{"formula": "Ir(hfac)(CO)2 adsorbed on Ir(211) precovered with 5.5 CH3 per nm²", "case": "1.82 nm² cell, hfac: hexafluoroacetylacetonate", "xc": "rev-vdW-DF2", "remark": "this method missed its lab check on clean surfaces; an adsorbed state may be short-lived", "change in adsorbate binding energy from the clean surface (positive = weakened, negative = strengthened) [eV]": 1.55}
{"formula": "AlH(CH3)2 adsorbate on the IrAl(110) slab with mixed Al–Ir termination and a pre-existing adlayer of 2.9 CH2CHCH2 units per nm²", "case": "1.02 nm² cell", "xc": "optB88-vdW//rev-vdW-DF2", "remark": "the same calculation in rev-vdW-DF2 missed its lab check on clean surfaces; a bond is so stretched that an adsorbate may be little more than its pieces; it may split as it lands", "change in adsorbate binding energy from the clean surface (positive = weakened, negative = strengthened) [eV]": -0.03}
{"formula": "Si3H8 adsorbed on Ru/Si-terminated CsCl-type RuSi(110) precovered with 6.2 CO per nm²", "case": "0.97 nm² cell", "xc": "optB88-vdW//rev-vdW-DF2", "remark": "the same calculation in rev-vdW-DF2 missed its lab check on clean surfaces; it may split as it lands; an adsorbate has partly split", "change in adsorbate binding energy from the clean surface (positive = weakened, negative = strengthened) [eV]": 2.39}
{"formula": "SiH3N(CH3)2 adsorbed on the Si-terminated NbSi2(10-12) surface precovered with 13.7 Si atoms/nm²", "case": "1.53 nm² cell", "xc": "optB88-vdW//rev-vdW-DF2", "remark": "the same calculation in rev-vdW-DF2 missed its lab check on clean surfaces; the surface itself rearranges; an adsorbed state may be short-lived; it may split as it lands; the layer has a lower arrangement that the search missed; it binds differently on the clean surface", "change in adsorbate binding energy from the clean surface (positive = weakened, negative = strengthened) [eV]": 0.49}
{"formula": "Ti(N(CH3)2)3Cp adsorbed on Si-terminated C54-TiSi2(111) precovered with 13.2 H per nm²", "case": "1.82 nm² cell", "xc": "optB88-vdW//rev-vdW-DF2", "remark": "the same calculation in rev-vdW-DF2 missed its lab check on clean surfaces; the search may have missed a lower arrangement of the layer; may include a further rebuilding of the surface; it binds differently on the clean surface", "change in adsorbate binding energy from the clean surface (positive = weakened, negative = strengthened) [eV]": 0.44}
{"formula": "HCOOH on acac-precovered Rh(211) (1.7 acac/nm²)", "case": "1.78 nm² cell, acac: acetylacetonate", "xc": "r²SCAN+rVV10//rev-vdW-DF2", "remark": "the same calculation in rev-vdW-DF2 missed its lab check on clean surfaces; the slab's lower magnetic state isn't used; the clean surface's cell may differ in width", "change in adsorbate binding energy from the clean surface (positive = weakened, negative = strengthened) [eV]": 0.05}
{"formula": "SiH3N(CH3)2 adsorbate on the CoSi(100) slab with mixed Co–Si termination and a pre-existing adlayer of 4.3 PF3 units per nm²", "case": "1.17 nm² cell", "xc": "RPBE//rev-vdW-DF2", "remark": "the same calculation in rev-vdW-DF2 missed its lab check on clean surfaces; an adsorbed state may be short-lived; it may split as it lands", "change in adsorbate binding energy from the clean surface (positive = weakened, negative = strengthened) [eV]": 0.87}
{"formula": "SiH3CH3 on Ni-terminated δ-Ni2Si(100) (b < a < c setting) with 5.7 Cl nm⁻² preadsorbed", "case": "1.05 nm² cell", "xc": "rev-vdW-DF2", "remark": "this method missed its lab check on clean surfaces; it may split as it lands", "change in adsorbate binding energy from the clean surface (positive = weakened, negative = strengthened) [eV]": 0.31}
{"formula": "WCl5 on the Si-terminated tetragonal WSi2(112) surface at an initial Cl coverage of 6.4 atoms/nm²", "case": "1.24 nm² cell", "xc": "r²SCAN+rVV10//rev-vdW-DF2", "remark": "the same calculation in rev-vdW-DF2 missed its lab check on clean surfaces; the surface itself rearranges; the layer has a lower arrangement that the search missed; may include a further rebuilding of the surface; it binds differently on the clean surface", "change in adsorbate binding energy from the clean surface (positive = weakened, negative = strengthened) [eV]": 2.52}
{"formula": "Al(CH3)2Cl adsorbed on Al-terminated γ-TiAl(110) precovered with 8.8 CH3 per nm²", "case": "1.37 nm² cell", "xc": "rev-vdW-DF2", "remark": "this method missed its lab check on clean surfaces; the surface itself rearranges; the layer rearranges into a lower form than its reference; an adsorbed state may be short-lived; the layer has a lower arrangement that the search missed; the search may have missed a lower arrangement of the layer; may include a further rebuilding of the surface; the layer is metastable; it binds differently on the clean surface", "change in adsorbate binding energy from the clean surface (positive = weakened, negative = strengthened) [eV]": 0.97}
{"formula": "H_ad on Cp/Mo(321) with a Cp surface density of 2.4 nm⁻²", "case": "1.67 nm² cell", "xc": "optB88-vdW//rev-vdW-DF2", "remark": "the same calculation in rev-vdW-DF2 missed its lab check on clean surfaces; the layer has a lower arrangement that the search missed; the clean surface's cell may differ in width", "change in adsorbate binding energy from the clean surface (positive = weakened, negative = strengthened) [eV]": 0.09}
{"formula": "Al(CH3)2Cl coadsorbed with a pre-existing acetylacetonate adlayer (2.4 acac per nm²) on an Al/Ni-terminated NiAl(110) slab", "case": "1.64 nm² cell, acac: acetylacetonate", "xc": "RPBE//rev-vdW-DF2", "remark": "the same calculation in rev-vdW-DF2 missed its lab check on clean surfaces; the clean surface's cell may differ in width", "change in adsorbate binding energy from the clean surface (positive = weakened, negative = strengthened) [eV]": 0.84}
{"formula": "SiH3 adsorbed on Si-terminated IrSi(011) (axes b < a < c) precovered with 15.3 Si per nm²", "case": "1.57 nm² cell", "xc": "RPBE//rev-vdW-DF2", "remark": "the same calculation in rev-vdW-DF2 missed its lab check on clean surfaces; an adsorbed state may be short-lived; the layer is metastable", "change in adsorbate binding energy from the clean surface (positive = weakened, negative = strengthened) [eV]": 0.33}
{"formula": "MoI4 adsorbed on the N(CH3)2-precovered Si-terminated Mo3Si(110) surface (3.7 N(CH3)2/nm²)", "case": "1.35 nm² cell", "xc": "optB88-vdW//rev-vdW-DF2", "remark": "the same calculation in rev-vdW-DF2 missed its lab check on clean surfaces; the layer rearranges into a higher form than its reference, and a lower one may exist; it may split as it lands; the search may have missed a lower arrangement of the layer", "change in adsorbate binding energy from the clean surface (positive = weakened, negative = strengthened) [eV]": 2.35}
{"formula": "N2 adsorbed on Ru(0001) precovered with 1,5-cyclooctadiene at 1.3 molecules per nm²", "case": "1.59 nm² cell, cod: 1,5-cyclooctadiene", "xc": "rev-vdW-DF2", "remark": "this method missed its lab check on clean surfaces; the clean surface's cell may differ in width", "change in adsorbate binding energy from the clean surface (positive = weakened, negative = strengthened) [eV]": -0.03}
{"formula": "H adatom added to Al/Sc-terminated Al3Sc(111) precovered with H at 10.3 nm⁻²", "case": "2.03 nm² cell", "xc": "optB88-vdW//rev-vdW-DF2", "remark": "the same calculation in rev-vdW-DF2 missed its lab check on clean surfaces; the clean surface's cell may differ in width", "change in adsorbate binding energy from the clean surface (positive = weakened, negative = strengthened) [eV]": 0.32}
{"formula": "Si3H8 on Si-terminated CoSi2(111) with 5.4 Co atoms per nm² preadsorbed", "case": "1.12 nm² cell", "xc": "optB88-vdW//rev-vdW-DF2", "remark": "the same calculation in rev-vdW-DF2 missed its lab check on clean surfaces; a pose with a barely broken bond is lower; an adsorbed state may be short-lived; it may split as it lands; it binds differently on the clean surface", "change in adsorbate binding energy from the clean surface (positive = weakened, negative = strengthened) [eV]": -2.27}
{"formula": "SiH2I2 adsorbed on Si-terminated TaSi2(10-12) precovered with 3.9 N(CH3)2 per nm²", "case": "1.53 nm² cell", "xc": "RPBE//rev-vdW-DF2", "remark": "the same calculation in rev-vdW-DF2 missed its lab check on clean surfaces; an adsorbed state may be short-lived; it may split as it lands; it binds differently on the clean surface", "change in adsorbate binding energy from the clean surface (positive = weakened, negative = strengthened) [eV]": 0.21}
{"formula": "TiBr4 adsorbed on the Al-terminated Al3Ti(110) surface precovered with 17.1 Al atoms/nm²", "case": "1.4 nm² cell", "xc": "optB88-vdW//rev-vdW-DF2", "remark": "the same calculation in rev-vdW-DF2 missed its lab check on clean surfaces; the program warned about an electronic state; it binds differently on the clean surface", "change in adsorbate binding energy from the clean surface (positive = weakened, negative = strengthened) [eV]": 1.51}
{"formula": "AlH(CH3) on Al-terminated RuAl(100) with 2.5 acac nm⁻² preadsorbed", "case": "1.61 nm² cell, acac: acetylacetonate", "xc": "optB88-vdW//rev-vdW-DF2", "remark": "the same calculation in rev-vdW-DF2 missed its lab check on clean surfaces; the clean surface's cell may differ in width", "change in adsorbate binding energy from the clean surface (positive = weakened, negative = strengthened) [eV]": -0.98}
{"formula": "Al(CH3)2 adsorbed on Al-terminated θ-CuAl2(001) precovered with 3.8 (Cp) per nm²", "case": "1.83 nm² cell", "xc": "RPBE//rev-vdW-DF2", "remark": "the same calculation in rev-vdW-DF2 missed its lab check on clean surfaces; the surface itself rearranges; an adsorbed state may be short-lived; the search may have missed a lower arrangement of the layer; the clean surface's cell may differ in width", "change in adsorbate binding energy from the clean surface (positive = weakened, negative = strengthened) [eV]": 1.09}